Calculated properties

MoReS4 (Cm) / optB88-vdW / formation energy -0.8 eV/atom
Ga2Ge2O7 (C2/c), (001) face, t_film = 9.3 Å / SCAN / computed band gap 3.2 eV
BiSbGa2Te6 (P1) / PBE+D3 / computed widest gap near the Fermi level 0.252 eV / computed gap between filled and empty levels 0.252 eV
BiN3Sc2 (Immm), (010) face, t_film = 4.8 Å / SevenNet-l3i5 (machine-learned potential) / surface energy 0.3 J/m2
CaCdPb (P-62m), (10-10) face, t_film = 6.7 Å / DFT (PBEsol) / mean distance to the nearest neighbour 3.054 Å / distance between the film's outermost nuclei 5.383 Å / shortest distance between two atoms 2.939 Å
AgCuIn4 (I422), neutral v(In), 24-atom cell, chemical potentials of the pure elements / optB88-vdW (remark: doubtful: it includes the strain energy of another functional's geometry) / formation energy 0.3 eV
theta-Al2O3, (100) face, t_film = 17.2 Å / DFT (PBEsol) / electron affinity 2.5 eV [expt.: Al2O3 (phase not stated): electron affinity 1 eV]
SSeW (P-3m1), 2D sheet, 3 monolayers / HSE06@PBE (remark: doubtful) / electron affinity 4.0 eV
Re2Ta (I4/mmm), (110) face, t_film = 11.1 Å / DFT (PBE) (remark: doubtful: it includes the strain energy of another functional's geometry) / surface energy 2.7 J/m2
SrCaTiSnO6 (Pmmm) / DFT (PBEsol) (remark: doubtful: the cell and its end members may not have kept one structure) / energy of mixing from Sr2TiSnO6 and Ca2TiSnO6 in the P4/mmm structure 0.900 meV/atom
Pt3Se4Te2 (C2/m) / PET-OMAD-S (machine-learned potential) (remark: doubtful: it relaxed to a cell whose proportions differ from the given one's by over 8%) / volume 22 Å³/atom
C4Si3Ti (P3m1), Sb(Si) (site 1 of 3), 1 out of 12 / PET-OMAD-S (machine-learned potential) / substitution energy 2.8 eV